First-principles data

| Formula | Space group | Case | Method | Remark | Result |
|---|---|---|---|---|---|
| Ag4AuPd | C2/m | Au_Pd^× defect, supercell size: 36 atoms | r²SCAN | - | density of states within about 0.4 eV of the Fermi energy 0.274 states/eV per atom |
| W3Mo3Al2 | Pmm2 | In substituting for Al (site 1 of 2), 1 in 8 | GGA-PBEsol | - | density of states within about 0.4 eV of the Fermi energy 0.419 states/eV per atom |
| LaRhPdSbAs | P4/nmm | neutral C interstitial, 30-atom cell | r2SCAN+SOC | - | density of states within about 0.4 eV of the Fermi energy 0.423 states/eV per atom |
| Nb5B2As | Fmmm | - | r²SCAN | - | density of states within about 0.4 eV of the Fermi energy 0.277 states/eV per atom |
| Ge2Si5C | P3m1 | - | r²SCAN | - | density of states within about 0.4 eV of the Fermi energy 0.064 states/eV per atom |
| MoTa3 | P4/nmm | - | GGA-PBEsol | - | density of states within about 0.4 eV of the Fermi energy 1.073 states/eV per atom |
| WVS2Se2 | P3m1 | - | rVV10 | - | density of states within about 0.4 eV of the Fermi energy 0.282 states/eV per atom; electron spin polarization in an energy window around EF -34.82 %; largest atomic spin magnetic moment 0.808 μB |
| SrLaNiO4 | I4mm | Sn substituting for Ni, 1 in 5 | r2SCAN+rVV10 | - | density of states within about 0.4 eV of the Fermi energy 0.095 states/eV per atom; electron spin polarization in an energy window around EF 93.95 %; total magnetization of the cell 5 μB; largest atomic spin magnetic moment 1.141 μB |
| Ni3FeB2 | C2 | V_Ni^× defect (next to 4 B, 4 Fe and 7 Ni), supercell size: 36 atoms | r²SCAN | - | density of states within about 0.4 eV of the Fermi energy 0.569 states/eV per atom; electron spin polarization in an energy window around EF -30.53 %; total magnetization of the cell 17.25 μB; largest atomic spin magnetic moment 2.695 μB |
| Au4VSc | P4/mmm | Va_Sc^× defect, supercell size: 24 atoms | GGA-PBEsol | - | density of states within about 0.4 eV of the Fermi energy 0.592 states/eV per atom; electron spin polarization in an energy window around EF 25.58 %; total magnetization of the cell 6.737 μB; largest atomic spin magnetic moment 1.640 μB |
| Rh4YSi2 | P42/mnm | Al_Si defect, on 1 of 8 sublattice sites | GGA-PBEsol | - | density of states within about 0.4 eV of the Fermi energy 0.659 states/eV per atom |
| SnHgCu2STe3 | Cm | - | HSE | - | density of states within about 0.4 eV of the Fermi energy 0.023 states/eV per atom |
| Nb2Ti3Ge3 | P63/mcm | Ta_Ti defect, on 1 of 12 sublattice sites | r²SCAN | - | density of states within about 0.4 eV of the Fermi energy 0.684 states/eV per atom |
| Rh2RuScB | P4/mmm | V_Ru^× defect, supercell size: 30 atoms | HSE | - | density of states within about 0.4 eV of the Fermi energy 0.406 states/eV per atom |
| TaHfSeTeS2 | Pm | - | BEEF-vdW | - | density of states within about 0.4 eV of the Fermi energy 0.429 states/eV per atom |
| Al3CuZr3Ge2 | P-62m | - | HSE | - | density of states within about 0.4 eV of the Fermi energy 0.254 states/eV per atom |
| Mo3TaGe7Si | Pm | Mo_Ge^× defect (next to 4 Ge, 3 Mo and 1 Ta), supercell size: 24 atoms | mBEEF | - | density of states within about 0.4 eV of the Fermi energy 0.265 states/eV per atom |
| Mo9WGe6 | C2 | vanadium incorporated on the Mo sublattice (6-fold site), on 1 of 18 sublattice sites | vdW-DF-cx | - | density of states within about 0.4 eV of the Fermi energy 0.674 states/eV per atom |
| InPt6Sc | P4/mmm | - | AM05 | - | density of states within about 0.4 eV of the Fermi energy 0.616 states/eV per atom |
| SrAu2ZnGa | I-4m2 | - | r²SCAN | - | density of states within about 0.4 eV of the Fermi energy 0.437 states/eV per atom |
| Sc3PdAl3Si2 | P31m | Sn substituting for Si, 1 in 6 | LDA | doubtful: the average over energy may be far from the value at the Fermi level itself, and can even change the other way | density of states within about 0.4 eV of the Fermi energy 0.439 states/eV per atom |
| Pd3NiTi4Hf4 | Pm | - | r2SCAN+rVV10 | - | density of states within about 0.4 eV of the Fermi energy 0.939 states/eV per atom; E_mix (ref. HfTiNi and HfTiPd, both Pnma) 2.808 meV atom⁻¹ |
| Hf3TiC2S2 | P3m1 | - | r²SCAN | - | density of states within about 0.4 eV of the Fermi energy 0.234 states/eV per atom |
| MnScGe | P4/nmm | Re_Mn defect, on 1 of 8 sublattice sites | GGA-PBEsol | - | density of states within about 0.4 eV of the Fermi energy 0.790 states/eV per atom; electron spin polarization in an energy window around EF -7.70 %; total magnetization of the cell 14.66 μB; largest atomic spin magnetic moment 2.214 μB |